Q: What does RPBE give for a substitutional Mg impurity at the Ti site in orthorhombic ordered Hf0.5Ti0.5Si2 (space group F222, orthorhombic) (1 in 6) (remark: doubtful: it includes the strain energy of another functional's geometry)?
A: The substitution energy E_sub is 2.59 eV.

Q: What does DFT-r2SCAN give for a substitutional Sb impurity at the Mg site (site 3 of 3) in monoclinic ordered Mg0.5Zn0.5O (space group Pm, monoclinic) (1 in 6)?
A: The substitution energy E_sub is 6.20 eV.

Q: What does PBE+D3 give for a substitutional Al impurity at the Si site (site 1 of 4) in trigonal ordered Sn0.2Si0.8C (space group P3m1, trigonal) (1 in 16) (remark: doubtful: it includes the strain energy of another functional's geometry)?
A: The substitution energy E_sub is 0.99 eV.

Q: What does MACE-MPA-0 (machine-learned potential) give for a substitutional Ge impurity at the Sn site in monoclinic Sn2HfSiO8 (space group C2/m, monoclinic) (1 in 6)?
A: The substitution energy E_sub is 0.16 eV.

Q: What does DFT-PBE give for a substitutional Ge impurity at the Al site in rhombohedral AlGaNP (space group R3m, rhombohedral) (1 in 7)?
A: The substitution energy E_sub is 1.31 eV.

Q: What does DFT (LDA) give for Bi substituting for Se in Se (space group P3121) (1 in 27)?
A: The substitution energy E_sub is 0.02 eV.

Q: What does r2SCAN+D3(BJ) give for a substitutional P impurity at the Se site (site 4 of 7) in monoclinic ordered SnS0.25Se1.75 (space group Pm, monoclinic) (1 in 14)?
A: The substitution energy E_sub is 2.09 eV.

Q: What does PET-OMat-S (machine-learned potential) give for a substitutional As impurity at the S site in trigonal ordered CdS0.5Se0.5 (space group P3m1, trigonal) (1 in 9)?
A: The substitution energy E_sub is 1.67 eV.

Task: estimate the revPBE result for a substitutional S impurity at the N site (site 2 of 8) in monoclinic GeSi2N4 (space group Pm, monoclinic) (1 in 16) (remark: doubtful: it includes the strain energy of another functional's geometry).
Answer: substitution energy E_sub 3.18 eV

Task: estimate the PET-OMat-S (machine-learned potential) result for Sn substituting for Al (site 1 of 4) in Ti2NbAl9 (space group C2/m) (1 in 18).
Answer: substitution energy E_sub 0.86 eV

Q: What does PET-OMat-S (machine-learned potential) give for a substitutional Ba impurity at the Eu site in trigonal Cd2EuAs2 (space group P-3m1, trigonal) (1 in 6)?
A: The substitution energy E_sub is 0.19 eV.

Q: What does DFT (LDA) give for a substitutional Ag impurity at the Mg site in cubic Mg2Si (space group Fm-3m, cubic) (1 in 32) (remark: doubtful: it includes the strain energy of another functional's geometry)?
A: The substitution energy E_sub is 0.61 eV.

Task: estimate the SevenNet-0+D3(BJ) (machine-learned potential) result for a substitutional Sb impurity at the Zr site in trigonal ordered Hf0.5Zr0.5S2 (space group P-3m1, trigonal) (1 in 4).
Answer: substitution energy E_sub 3.84 eV

Task: estimate the rev-vdW-DF2 result for a substitutional N impurity at the S site (next to 3 In) in rhombohedral ordered In0.5Ga0.5S0.5Se0.5 (space group R3m, rhombohedral) (1 in 8).
Answer: substitution energy E_sub 2.74 eV

Q: What does DFT (LDA) give for a substitutional Sb impurity at the Sn site in kesterite SnZnCu2S4 (1 in 4) (remark: doubtful: it includes the strain energy of another functional's geometry)?
A: The substitution energy E_sub is 1.26 eV.

Q: What does SevenNet-l3i5 (machine-learned potential) give for a substitutional Sn impurity at the Ga site (site 2 of 3) in rhombohedral AlGa5N5P (space group R3, rhombohedral) (1 in 10)?
A: The substitution energy E_sub is 2.03 eV.